Simulation summary

Q: What does HSE06 give for a Ge-for-Al substitution (Ge_Al) (9-fold site) in orthorhombic Pd-Al compound PdAl3 in #62 (site fraction 1/24)?
A: The substitution energy is 0.6 eV.

Q: What does optB88-vdW give for an Ag-for-Mg substitution (Ag_Mg) (next to 3 Mg, 1 Pd and 3 Rh) in trigonal Mg-Rh-Pd compound Mg6Rh2Pd in #164 (site fraction 1/24) (remark: doubtful: it includes the strain energy of another functional's geometry)?
A: The substitution energy is 0.5 eV.

Q: What does r²SCAN give for a Ca-for-Sr substitution (Ca_Sr) in tetragonal SrRh2B2N in #139 (site fraction 1/5)?
A: The substitution energy is -0.2 eV.

Q: What does r2SCAN+rVV10 give for a Cl-for-O substitution (Cl_O) (site 4 of 4) in orthorhombic strontium calcium tin oxide (SrCaSn2O6) in #31 (site fraction 1/24) (remark: doubtful: it includes the strain energy of another functional's geometry)?
A: The substitution energy is 4.2 eV.

Q: What does r2SCAN+rVV10 give for As substituting for O (next to 1 Fe) in K2NaFeO3 in Cmme (1 in 12)?
A: The substitution energy is 4.4 eV.

Q: What does r²SCAN give for a P-for-Se substitution (P_Se) in tetragonal MgTl2SiSe4 in #121 (site fraction 1/16)?
A: The substitution energy is 2.4 eV.

Q: What does PBEsol give for Ag substituting for Cu in Hf3Cu2Zn3 in P-62m (1 in 6)?
A: The substitution energy is 0.7 eV.

Q: What does HSE06 give for a Te-for-Cu substitution (Te_Cu) in rhombohedral LaCuO3 (site fraction 1/8) (remark: doubtful: it includes the strain energy of another functional's geometry)?
A: The substitution energy is -5.6 eV.